According to r²SCAN, a Zn atom (bonded to 4 O; 3.05 Å from the defect) at an O vacancy (charge 0; the missing O was bonded to 3 In; nearest metals In at 1.9 Å, In at 2.0 Å, In at 2.5 Å, Zn at 3.0 Å and Zn at 3.1 Å) in amorphous oxide of In and Zn in the atomic ratio 2:1 (remark: not checked against measurements; a learned potential made the glass; with the core hole its sign may differ) has an initial-state Zn 1s binding-energy shift (relative to its element's mean in the defect-free film) of -0.25 eV and an initial-state Zn 1s binding-energy shift (relative to the same atom without the defect) of 0.05 eV.